DFT-HSE06 predicts that a F-for-C substitution next to an As-for-Si substitution in 4H-carborundum (4H polytype, charge +1, spin 1/2, on the hexagonal site of Si and the quasi-cubic site of C, about C1 symmetry, nucleus: Si with 3 C at 1.86 to 1.88 Å, with the most spin) (remark: the isotropic part lacks core polarization) has a ²⁹Si principal hyperfine coupling constant (smallest in magnitude) of -347 MHz, a ²⁹Si A-tensor principal component of second-largest magnitude of -348 MHz and a ²⁹Si A-tensor eigenvalue of greatest magnitude of -529 MHz. r²SCAN on r²SCAN+rVV10 geometries predicts that a surface N atom (bonded to H and 2 Si; 0.3 Å below the adsorbate-free surface's top heavy atom) beside reacted hexafluoroacetylacetone (enol) (split into C5HF6O2 (on N and Si) and H (on N)) on bare (0001) face of beta-Si$_{3}$N$_{4}$ (adsorption density 0.67 nm⁻²) (remark: the surface is metastable, as it has a lower form; other products may be lower) has a ground-state Bader charge of N of -2.00 e and an atoms-in-molecules (AIM) charge on N with the core vacancy present and its charge counted of -1.57 e. HSE06-D3(BJ)//r²SCAN+rVV10 predicts that the reaction O-Zr(C5H5)(NMe2)2* + O → O-Zr(C5H5)(NMe2)(NMeCH2)* + OH (hydrogen abstraction by a radical; following O-H* + ZrCp(NMe2)3 → O-Zr(C5H5)(NMe2)2* + HNMe2; the grafted Zr is bonded to one O of the surface) on α-cristobalite SiO$_{2}$(101) at a hydroxyl coverage of 4.9 nm⁻² (one OH per silanol Si) (calculated in a cell of 1.63 square nanometers) has a computed E$_{LUMO}$ − E$_{HOMO}$ of the thin slab before the step (surface states counted) of 4.97 eV, a highest occupied orbital energy E$_{HOMO}$ of the unreacted slab (vacuum level at zero) of -5.95 eV, a slab ε$_{LUMO}$ referenced to the vacuum level (before reaction) of -0.98 eV, a computed E$_{LUMO}$ − E$_{HOMO}$ of the thin slab after the step (surface states counted, any volatile product removed) of 2.13 eV, a highest occupied level of the slab relative to the vacuum level after the reaction and removal of any gaseous product of -4.02 eV and a vacuum-referenced LUMO level of the slab after the step and desorption of any gaseous product of -1.89 eV. DFT-HSE06 gives N on O's site next to N on O's site in monoclinic HfO2 (space group P21/c) (on the O site with 3 Hf neighbours at a mean 2.08 Å and the O site with 3 Hf neighbours at a mean 2.08 Å, net spin 2 μB at charge +2 and 1 μB at charge +1) (remark: the spin is unsure; such values missed their lab check) an emission FWHM at 0 K for electron capture in charge state +2 of 0.55 eV. DFT-HSE06 gives Co_W + H adatom pair in a suspended 2H-WSe$_{2}$ monolayer a q at E$_{F}$ = E$_{VBM}$ + E$_{g}$/2 of 0.00 e, a highest thermodynamically stable charge state of 1 e and a lowest thermodynamically stable charge state of -1 e. r²SCAN molecular dynamics gives one impact of a neutral 50 eV Ar atom on Si(111), with one H on each top Si atom, after 5.2 exchanges per nm² of H for F (incident along the normal, aimed at a point 0.1 Å from the highest Si atom, on a line that passes 0.10 Å from H 1.5 Å above the top and 0.10 Å from Si at the top, slab at 0 K, depths below the host's highest atom, negative above it) (remark: one trajectory, not a mean) an E$_{k}$(projectile) at t = 23.8 fs of 21.78 eV, an E$_{k}$(projectile) at t = 31.4 fs of 7.51 eV, an E$_{k}$(projectile) at t = 107 fs of 0.40 eV, an E$_{k}$(projectile) at t = 224 fs of 0.88 eV, an E$_{k}$(projectile) at t = 290 fs of 2.14 eV and an E$_{k}$(projectile) at t = 345.5 fs of 2.33 eV. rev-vdW-DF2 predicts that the reaction Al(CH3)3* → Al(CH3)2* + CH3* on Al/Rh-terminated RhAl(110) precovered with 3.0 CH2CHCH2 per nm² (1.01 nm² cell) (remark: this method puts whole depositions too far uphill) has a reaction energy at infinite separation of the adsorbed species of -0.47 eV. DFT-HSE06 predicts that a C-for-O substitution in m-zirconium(IV) oxide (O site surrounded by 4 Zr atoms averaging 2.21 Å away, m$_{tot}$(q = 0) = 0 μB, m$_{tot}$(q = -1) = 1 μB, q = 0 not in its ground-state configuration) (remark: one charge is never the lowest (negative U); a lower electronic state was found; the host also self-traps holes; such energies were too low in their lab check) has an E$_{em}$^vert (h⁺ capture, initial q = -1) of 0.86 eV. RPBE at r²SCAN's lattice predicts that a C-for-O substitution in ordered Hf$_{0.5}$Zr$_{0.5}$O$_{2}$ (space group Pc) (polar orthorhombic phase, Hf and Zr in alternate (001) planes, charge +3, at a 4-fold site of O, C1 symmetry, local vibrational mode: the highest of 2) (remark: its lab check passed, but had no case like this) has a harmonic wavenumber ν̃ of 1024 cm⁻¹. DFT-r2SCAN gives an extra scandium atom in organosilicate glass (SiCOH) with one methyl group per three Si (charge state 0, ground-state site in each structural model, averaged over models) (remark: this method missed its lab check; the glass is a bond-switching model) a d$_{NN}$ of Sc of 1.92 Å. PBEsol ΔSCF on r²SCAN+rVV10 geometries gives a C atom (in C12H9Co2O6; bonded to O and Co, and to O and Ru of the surface) of reacted dicobalt hexacarbonyl tert-butylacetylene (split into C12H9Co2O6 (on O and Ru) and H (on Ru)) on Ru(0001), with a quarter layer of O in hcp hollows (2×2) (coverage 0.57 per nm²) (remark: not checked against measurements; other products may be lower) a core-level C 1s binding-energy shift (relative to C bonded to O and Co in gaseous CCTBA, a mean over 6 such atoms, after adding the adsorbate-free surface's work function) of -1.41 eV. HSE06-D3(BJ)//r²SCAN+rVV10 gives the reaction TiCl4 → TiCl3* + Cl* (dissociative adsorption) on bare GaN(10-10) (calculated in a cell of 0.99 square nanometers) (remark: other bonds change too; the saddle covers only a later part of the step) a computed band gap of the thin slab at the transition state (surface states included) of 2.14 eV.